First-principles data

ZrZn12Ge5O24 (space group P1, #1), (1-32) face; r²SCAN (remark: may be polar); surface energy: 1.18 J/m2
barium lead ruthenium oxide (Ba7PbRu16O48) (space group P-31m, #162); HSE; calculated band gap: 2.32 eV
Bi3TeS6 (space group P-1); r2SCAN+rVV10; volume: 26.5 Å³/atom
CaAsP2 (space group P-1, #2); r²SCAN; volume: 21.4 Å³/atom
gold scandium oxide (AuScO2) (space group P63/mmc, #194); r²SCAN; volume: 13.9 Å³/atom
half-Heusler SnAuSc; a search for surface states (r2SCAN) (remark: may differ on a face or cut of like energy; a narrow gap among heavy atoms, without spin-orbit coupling); calculated semilocal surface band gap: 0.00 eV
zirconium beryllium silicide (ZrBeSi) (space group P63/mmc, #194); r²SCAN; bulk modulus: 145 GPa
Cs6OBr4 (space group R-3c); TDDFT on the F centre (PBE0, in an embedded cluster); mean energy of the F centre's absorption band by TDDFT: 1.73 eV; photon energy of the lowest part of the F centre's band by TDDFT: 1.56 eV; splitting of the F centre's band by TDDFT: 0.41 eV
titanium copper antimonide (Ti2CuSb3) (space group P-4m2, #115), (001) face; GGA-PBEsol; surface energy: 0.84 J/m2
In5As3S3 (space group Pmm2, #25); G₀W₀@r2SCAN; calculated excess of the least direct gap over the band gap by G0W0, before the exciton: 0.00 eV
iron cobalt silicide (Fe8Co2Si) (space group C2/m, #12), (401) face; r²SCAN; work function: 4.59 eV
Ba-Au-Zn compound BaAu2Zn3 (space group C2/m, #12), compare: structure; GGA-PBEsol; volume in PBEsol: 21.15 Å³ per atom; formation energy in PBEsol: -0.392 eV per atom